First-principles data

At the r²SCAN with HSE06 band edges level, the Nb_Mo defect in α-Bi2Mo3O12 (Wyckoff 4e, fractional coordinates (0.42, 0.65, 0.11), defect formation energy minimized over allowed chemical potentials) shows an E_form (E_F at midgap) of 0.74 eV.
At the r²SCAN with HSE06 band edges level, the Al_Ca defect in AlBCaO4 in Ccc2, No. 37 (defect formation energy minimized over growth conditions) shows an E_form (E_F at midgap) of 1.09 eV.